First-principles data

Crystal  Symmetry  Case  Functional  Remark  Result
surface reaction CHNH_ads → CNH_ads + H_ads on single-crystal Mo(321)  -  -  rev-vdW-DF2  -  C–H distance in the transition state, breaking bond 1.49 Å; imaginary frequency of the transition state (magnitude, rigid slab) 866 cm-1; transition-state net Bader charge of the adsorbate -1.31 e; ZPE correction to E_a,fwd -0.17 eV
B-Ta2O5  C2/c  Si on O's site, on the 4e site with 2 Ta neighbours at a mean 1.91 Å, with the pure elements as reservoirs  DFT-HSE06  a lower state may be missing; not checked against measurements  defect formation energy at the valence band maximum (q = +2) -0.85 eV
InP  F-43m  Mg on In's site at the coherent twin boundary on (111), a rotation twin, charge -1, relative to its site in the bulk on the polar fault's lower-energy side  r2SCAN (VASP)  not checked against measurements; uncertain by about 0.005 eV from the potential step across the fault  site energy at 1.3 Å from the fault center toward the anion face (hexagonal stacking) 0.000 eV; site energy ΔE in a cubic stacking environment, 2.1 Å from the centre of the planar defect towards the cation-terminated face 0.013 eV; E_site (cubic stacking, 4.7 Å from the fault midplane toward the anion face) -0.002 eV; site energy ΔE in a cubic stacking environment, 5.6 Å from the centre of the planar defect towards the cation-terminated face 0.016 eV
beta-silicon nitride  -  (P_Si + H_i) complex, q = -2, point group C1  HSE06 at r2SCAN's lattice  -  d(H–N) at the defect 1.022 Å; H...N separation between the hydrogen of the defect and the closest acceptor it points towards 2.056 Å
gas-phase dissociative ionization e⁻ + AlCl2(OtBu) → AlCl2⁺ + OtBu + 2 e⁻  -  -  PBE0-D3(BJ)//ωB97X-D3(BJ)  not checked against measurements  thermodynamic threshold energy at 0 K 12.61 eV
ruthenium monosilicide (RuSi)  Pm-3m  Co_Si  DFT-PBEsol  -  local magnetic moment of the Co defect atom, positive when parallel to the cell's total moment 1.55 μB
Al(N(CH3)2)2Br adsorbed on Al-terminated Al3Ti(110)  -  -  detailed balance with unit sticking on RPBE//rev-vdW-DF2  the same calculation in rev-vdW-DF2 missed its lab check on binding energies  log10 of the desorption rate constant in s⁻¹ at 200 °C 6.6; log10 of the desorption rate constant in s⁻¹ at 300 °C 8.9; log10 of the desorption rate constant in s⁻¹ at 400 °C 10.5
crystalline Mn(CO)5Cl  -  molecular solid, orthorhombic Pnma, 4 formula units per unit cell  PBE0-D4//rev-vdW-DF2  the same calculation in rev-vdW-DF2 missed its lab check on differences between like compounds; melting and decomposition are ignored; this method overstates metal-organics' vapor pressures, on average over tenfold  log10 of the vapor pressure in Pa at -25 °C -1.9; log10 of the vapor pressure in Pa at 25 °C 1.0; log10 of the vapor pressure in Pa at 75 °C 3.1; temperature giving 1 Torr saturation vapor pressure over the solid 322 K
gaseous SnCl3(OiPr)⁻  -  doublet, anion of: trichloro(isopropoxo)tin  ωB97X-D3(BJ)  -  ZPE 2.747 eV
InGaZnO4 (amorphous, low density, 4.75 g/cm³)  -  nearest metal to an H on metal at an O vacancy holding two H (charge 0)  LAK ΔSCF on r2SCAN geometries  not checked against measurements; a learned potential made the glass  shift in In 3d core-electron binding energy (ΔCEBE) from the In average of the film without defects, maximum of 5 indium sites 0.29 eV; 1σ spread of the In 3d core-level binding-energy shift over 5 sites where that atom is In 0.17 eV; Zn 2p ⟨ΔE_b⟩ over 5 Zn sites (zero at the mean Zn binding energy of the film without defects) 0.08 eV; minimum Zn 2p core-level binding-energy shift over 5 Zn sites (relative to the Zn mean in the defect-free film) -0.54 eV; shift in Zn 2p core-electron binding energy (ΔCEBE) from the Zn average of the film without defects, maximum of 5 zinc sites 0.46 eV; 1σ spread of the Zn 2p core-level binding-energy shift over 5 sites where that atom is Zn 0.42 eV
LaF3(0001) facet  -  reaction La* + 3 F* + pyridine(g) → La vacancy + LaF3(py)(g) (py = pyridine) at a top La atom (originally bonded to 9 F), periodic surface cell, 1.33 nm² in area  rev-vdW-DF2//r2SCAN+rVV10  not checked against measurements  overall reaction energy per atom removed 4.29 eV
Ce-doped m-ZrO2 (P21/c), 6.25 cat% Ce  -  Zr30Ce2O64 SQS supercell, one configuration, matched to the polar phase's (001) plane at +2% biaxial strain, own lowest-energy orientation  r2SCAN+rVV10  not checked against measurements  mean static dielectric constant at fixed strain 20.4; low-frequency clamped dielectric constant normal to the film, long and twofold axes in-plane 23.0; mean electronic dielectric constant 4.96; minimum principal static dielectric constant (clamped, constant strain) 17.4; intermediate principal static κ at fixed strain 20.8; highest principal static k value at fixed strain 23.0